Simulation summary

We ran DFT-r2SCAN on N on As's site next to Si on Ga's site in zinc-blende GaAs [F-43m] (charge -1, Cs symmetry, local vibrational mode: the 2nd highest of 5) and found that its isotope shift of the harmonic wavenumber (¹⁵N in place of ¹⁴N at the defect's N) is -16.9 cm-1. We ran DFT-r2SCAN on a carbon-on-sulfur substitution (CS) in 2H-MoS2 (2H polytype, at the measured lattice, charge -1, C3v symmetry, local vibrational mode: the 2nd highest of 2, mainly a stretch of Mo-C, degenerate) and found that its isotope shift of the harmonic wavenumber (¹³C in place of ¹²C at the defect's C) is -21.2 cm-1. When N on Ge's site next to Sn on Ge's site in diamond-cubic Ge [Fd-3m] (at the measured lattice, charge 0, C3v symmetry, local vibrational mode: the 2nd highest of 2, 2-fold degenerate) is calculated with DFT-r2SCAN, the isotope shift of the harmonic wavenumber (¹⁵N in place of ¹⁴N at the defect's N) is -10.7 cm-1. We ran DFT-r2SCAN on a nitrogen-on-oxygen substitution neighboring a nitrogen-on-oxygen substitution (NO–NO) in monoclinic ZrO2 [P21/c] (charge +2, at a 3-fold site of O, C1 symmetry, local vibrational mode: the only one, mainly a stretch of N-N) (remark: its lab check passed, but had no case like this; the ground state's spin is unsure) and found that its isotope shift of the harmonic wavenumber (¹⁵N in place of ¹⁴N at both of the defect's N) is -49.3 cm-1. When a carbon-on-arsenic substitution neighboring a vacancy on the arsenic sublattice (CAs–VAs) in AlAs (charge 0, Cs symmetry, local vibrational mode: the 10th highest of 11 found about its light atoms, mostly of atoms other than the defect's C, in a phonon gap) is calculated with DFT-r2SCAN (remark: its lab check passed, but had no case like this; the defect has a further local mode, which wasn't calculated), the isotope shift of the harmonic wavenumber (¹³C in place of ¹²C at the defect's C) is -1.1 cm-1. When interstitial C next to interstitial C in C [Fd-3m] (charge -1, C1 symmetry, local vibrational mode: the 3rd highest of 9 found about its light atoms, mainly a stretch of C-C) is calculated with DFT-r2SCAN, the isotope shift of the harmonic wavenumber (¹³C in place of ¹²C at both of the defect's C) is -36.2 cm-1 and the isotope shift of the harmonic wavenumber (¹³C in place of ¹²C at a C 1.35 Å from the defect's C) is -24.3 cm-1. When a nitrogen-on-oxygen substitution neighboring a vacancy on the aluminum sublattice (NO–VAl) in rhombohedral perovskite LaAlO3 (charge +1, C1 symmetry, local vibrational mode: the highest of 2, mainly a stretch of O-N) is calculated with DFT-r2SCAN (remark: its lab check passed, but had no case like this), the isotope shift of the harmonic wavenumber (¹⁵N in place of ¹⁴N at the defect's N) is -20.7 cm-1 and the isotope shift of the harmonic wavenumber (¹⁸O in place of ¹⁶O at an O 1.34 Å from the defect's N) is -20.4 cm-1. We ran DFT-r2SCAN on a boron-on-magnesium substitution neighboring a vacancy on the oxygen sublattice (BMg–VO) in MgO (charge 0, Cs symmetry, local vibrational mode: the 2nd highest of 2, an asymmetric O-B-O stretch) (remark: its lab check passed, but had no case like this; may lie within the host's longitudinal optical band) and found that its isotope shift of the harmonic wavenumber (¹⁰B in place of ¹¹B at the defect's B) is 17.2 cm-1. When a nitrogen-on-oxygen substitution neighboring a vacancy on the yttrium sublattice (NO–VY) in cubic Y2O3 [Ia-3] (charge +2, C1 symmetry, local vibrational mode: the 2nd highest of 3, an asymmetric O-N-O stretch) is calculated with DFT-r2SCAN (remark: its lab check passed, but had no case like this), the isotope shift of the harmonic wavenumber (¹⁵N in place of ¹⁴N at the defect's N) is -26.0 cm-1 and the isotope shift of the harmonic wavenumber (¹⁸O in place of ¹⁶O at an O 1.27 Å from the defect's N) is -18.9 cm-1. When Sr on Hf's site next to interstitial H in HfO2 [Pca21] (charge -1, C1 symmetry, local vibrational mode: the 2nd highest of 3, a bend or wag of H across its bond to O) is calculated with DFT-r2SCAN (remark: the structure may be metastable in r2SCAN), the isotope shift of the harmonic wavenumber (¹⁸O in place of ¹⁶O at an O 0.97 Å from the defect's H) is -3.6 cm-1. When a carbon-on-phosphorus substitution neighboring antisite phosphorus on the indium sublattice (CP–PIn) in InP (charge +1, C3v symmetry, local vibrational mode: the 3rd highest of 8 found about its light atoms) is calculated with DFT-r2SCAN (remark: further local modes may be missing; may lie within the host's longitudinal optical band), the isotope shift of the harmonic wavenumber (¹³C in place of ¹²C at the defect's C) is -1.0 cm-1. When B on Ga's site next to Ca on Ga's site in wurtzite GaN [P63mc] (charge -1, Cs symmetry, local vibrational mode: the 7th highest of 8 found about its light atoms, in a phonon gap) is calculated with DFT-r2SCAN (remark: its lab check passed, but had no case like this; the structure may be metastable in r2SCAN), the isotope shift of the harmonic wavenumber (¹⁰B in place of ¹¹B at the defect's B) is 4.6 cm-1. When a carbon-on-oxygen substitution neighboring a gallium-on-hafnium substitution (CO–GaHf) in ordered Hf0.5Zr0.5O2 [Pc] (polar orthorhombic phase, Hf and Zr in alternate (001) planes, charge +3, at a 3-fold site of O, C1 symmetry, local vibrational mode: the 2nd highest of 4) is calculated with DFT-r2SCAN (remark: its lab check passed, but had no case like this; the structure may be metastable in r2SCAN), the isotope shift of the harmonic wavenumber (¹³C in place of ¹²C at the defect's C) is -23.0 cm-1 and the isotope shift of the harmonic wavenumber (¹⁸O in place of ¹⁶O at an O 1.40 Å from the defect's C) is -9.5 cm-1. When a silicon-on-lanthanum substitution (SiLa) in A-type La2O3 (charge +1, nearly C3v symmetry, local vibrational mode: the highest of 3, 2-fold degenerate) is calculated with DFT-r2SCAN (remark: its lab check passed, but had no case like this), the isotope shift of the harmonic wavenumber (³⁰Si in place of ²⁸Si at the defect's Si) is -13.6 cm-1. When antisite carbon on the silicon sublattice neighboring a hydrogen interstitial (C_Si–H_i) in 3C-SiC [F-43m] (3C polytype, charge 0, C3v symmetry, local vibrational mode: the 2nd highest of 5, a bend or wag of H across its bond to C, 2-fold degenerate) is calculated with DFT-r2SCAN (remark: may lie within the host's longitudinal optical band), the isotope shift of the harmonic wavenumber (¹³C in place of ¹²C at the defect's C) is -1.0 cm-1. When an oxygen-on-fluorine substitution neighboring a fluorine interstitial (O_F–F_i) in alpha-CaF2 (charge -1, C3v symmetry, local vibrational mode: the highest of 3, shared by the defect's O and F) is calculated with DFT-r2SCAN, the isotope shift of the harmonic wavenumber (¹⁸O in place of ¹⁶O at the defect's O) is -16.9 cm-1 and the isotope shift of the harmonic wavenumber (⁴⁴Ca in place of ⁴⁰Ca at a Ca 2.32 Å from the defect's O) is -0.5 cm-1.